{"compound": "wurtzite AlN with Gd on 33.3% of the cation sites", "system": "(0001) film at +3% biaxial strain, one quasi-random Al32Gd16N48 cell, uniform polarization reversal through the layered hexagonal structure", "method": "DFT-r2SCAN", "remark": "not checked against measurements", "energy barrier for polarization reversal [meV per formula unit]": 236.7, "reaction energy of polarization switching, E_final − E_initial, without dopant rearrangement [meV per formula unit]": 1.2}
{"compound": "polar o-Hf0.5Zr0.5O2 with 6.25% of the cations replaced by Sr and 3.12% of the O sites left vacant as compensation", "system": "fully relaxed at zero stress, one Hf15Zr15Sr2O62 special quasirandom structure, uniform switching path that exchanges the polar and spacer layers", "method": "HSE06 on r2SCAN+rVV10 geometries", "remark": "not checked against measurements", "energy barrier for polarization reversal [meV per formula unit]": 51.1}
{"compound": "wurtzite-type Al0.67Sc0.33N doped with calcium on 8.33% of the cation sites and oxygen on 8.33% of the anion sites", "system": "zero pressure, single Al28Sc16Ca4N44O4 SQS realization, uniform (no nucleation or domain walls) switching through the layered hexagonal structure", "method": "DFT-PBEsol", "remark": "not checked against measurements", "energy barrier for polarization reversal [meV per formula unit]": 67.0, "reaction energy of polarization switching, E_final − E_initial, without dopant rearrangement [meV per formula unit]": 13.0, "half the switched polarization along c [μC cm⁻²]": 97.0}
{"compound": "polar orthorhombic (Pca21) Hf0.5Zr0.5O2 with Si on 6.25% of the cation sites and uncompensated vacancies on 3.12% of the O sites", "system": "stress-free, one quasi-random Hf15Zr15Si2O62 cell, uniform polarization reversal with the polar and spacer layers swapping roles", "method": "r2SCAN+rVV10", "remark": "not checked against measurements; the polar phase is strongly distorted", "energy barrier for polarization reversal [meV per formula unit]": 33.3, "reaction energy of polarization switching, E_final − E_initial, without dopant rearrangement [meV per formula unit]": 22.5, "half the switched polarization along c [μC cm⁻²]": 37.0}
{"compound": "Zr-doped polar orthorhombic (Pca2_1) HfO2 with Zr on 75% of cation sites, the dopants filling adjacent cation planes normal to the polar phase's c axis in turn", "system": "Zr24Hf8O64 cell relaxed to zero stress, spatially uniform P reversal passing through the tetragonal configuration", "method": "DFT-PBEsol", "remark": "not checked against measurements", "energy barrier for polarization reversal [meV per formula unit]": 49.5, "reaction energy of polarization switching, E_final − E_initial, without dopant rearrangement [meV per formula unit]": 0.0, "half the switched polarization along c [μC cm⁻²]": 54.4}
{"compound": "polar orthorhombic HfO2 (space group Pca2₁)", "system": "(111) thin film, -3% biaxial misfit strain, collective polarization reversal with O²⁻ moving across the cation layers, via space group Pbcm", "method": "DFT-r2SCAN", "remark": "not checked against measurements", "energy barrier for polarization reversal [meV per formula unit]": 152.5, "half the switched polarization along c [μC cm⁻²]": 66.9}
{"compound": "polar o-HfO2 with 3.12% of the cations replaced by Sr and 1.56% of the O sites left vacant as compensation", "system": "biaxially strained (+1%) (111) film, single Hf31SrO63 SQS, coherent polarization reversal, O-crossing path through Pbcm (cation planes traversed)", "method": "DFT (LDA)", "remark": "not checked against measurements", "energy barrier for polarization reversal [meV per formula unit]": 163.9, "reaction energy of polarization switching, E_final − E_initial, without dopant rearrangement [meV per formula unit]": 0.0, "half the switched polarization along c [μC cm⁻²]": 66.7}
{"compound": "wurtzite AlN doped with 16.7% Gd on the cation sites", "system": "(0001) film, +3% biaxial strain, Al40Gd8N48 SQS cell, homogeneous polarization switching via the h-BN-like structure", "method": "DFT-PBEsol", "remark": "not checked against measurements", "energy barrier for polarization reversal [meV per formula unit]": 214.8, "reaction energy of polarization switching, E_final − E_initial, without dopant rearrangement [meV per formula unit]": 3.3}
{"compound": "polar orthorhombic (Pca21) Hf0.5Zr0.5O2 with Mg on 3.12% of the cation sites and compensating vacancies on 1.56% of the O sites", "system": "(001) film at -3% biaxial strain, one quasi-random Zr16Hf15MgO63 cell, uniform polarization reversal with oxygen crossing the cation planes, through Pbcm", "method": "DFT-r2SCAN", "remark": "not checked against measurements", "energy barrier for polarization reversal [meV per formula unit]": 115.1, "reaction energy of polarization switching, E_final − E_initial, without dopant rearrangement [meV per formula unit]": 0.9, "half the switched polarization along c [μC cm⁻²]": 65.0}
{"compound": "polar o-ZrO2 with 3.12% of the cations replaced by Sr and 1.56% of the O sites left vacant as compensation", "system": "(001) film with ε_xx = ε_yy = 0% in the film plane, one Zr31SrO63 SQS supercell, homogeneous reversal, former spacer layers carrying the polarization afterwards and former polar layers acting as spacers", "method": "HSE06 on r2SCAN+rVV10 geometries", "remark": "not checked against measurements", "energy barrier for polarization reversal [meV per formula unit]": 42.9}
{"compound": "polar orthorhombic (Pca21) HfO2 with Y on 6.25% of the cation sites and compensating vacancies on 1.56% of the O sites", "system": "stress-free, one quasi-random Hf30Y2O63 cell, uniform polarization reversal with oxygen crossing the cation planes, through Pbcm", "method": "DFT-PBEsol", "remark": "not checked against measurements", "energy barrier for polarization reversal [meV per formula unit]": 164.8, "reaction energy of polarization switching, E_final − E_initial, without dopant rearrangement [meV per formula unit]": 2.9, "half the switched polarization along c [μC cm⁻²]": 67.1}
{"compound": "polar orthorhombic Hf0.5Zr0.5O2 (space group Pca2₁)", "system": "(001) film with ε_xx = ε_yy = 0% in the film plane, one Hf16Zr16O64 SQS supercell, homogeneous reversal, former spacer layers carrying the polarization afterwards and former polar layers acting as spacers", "method": "r2SCAN+rVV10", "remark": "not checked against measurements", "energy barrier for polarization reversal [meV per formula unit]": 64.4, "half the switched polarization along c [μC cm⁻²]": 53.8}
{"compound": "wurtzite AlN doped with 16.7% Nd on the cation sites", "system": "zero pressure, single Al40Nd8N48 SQS realization, uniform (no nucleation or domain walls) switching through the layered hexagonal structure", "method": "DFT (LDA)", "remark": "not checked against measurements", "energy barrier for polarization reversal [meV per formula unit]": 255.7, "reaction energy of polarization switching, E_final − E_initial, without dopant rearrangement [meV per formula unit]": 10.1, "half the switched polarization along c [μC cm⁻²]": 122.7}
{"compound": "polar orthorhombic (Pca21) ZrO2 with Gd on 6.25% of the cation sites and Ta on 6.25% of the cation sites", "system": "stress-free, one quasi-random Zr28Gd2Ta2O64 cell, uniform polarization reversal through the tetragonal structure", "method": "DFT-PBEsol", "remark": "not checked against measurements; probably an upper bound", "energy barrier for polarization reversal [meV per formula unit]": 35.0}
{"compound": "wurtzite GaN co-doped with Ca (12.5% of cation sites) and Zr (12.5% of cation sites)", "system": "zero pressure, single Ga36Ca6Zr6N48 SQS realization, uniform (no nucleation or domain walls) switching through the layered hexagonal structure", "method": "DFT-r2SCAN", "remark": "not checked against measurements", "energy barrier for polarization reversal [meV per formula unit]": 286.5, "reaction energy of polarization switching, E_final − E_initial, without dopant rearrangement [meV per formula unit]": -2.0, "half the switched polarization along c [μC cm⁻²]": 117.4}
{"compound": "polar orthorhombic (Pca21) HfO2 with Al on 6.25% of the cation sites and compensating vacancies on 1.56% of the O sites", "system": "(111) film at -2% biaxial strain, one quasi-random Hf30Al2O63 cell, uniform polarization reversal with the polar and spacer layers swapping roles", "method": "DFT-PBEsol", "remark": "not checked against measurements; the polar phase is strongly distorted; the saddle didn't fully converge", "energy barrier for polarization reversal [meV per formula unit]": 25.9}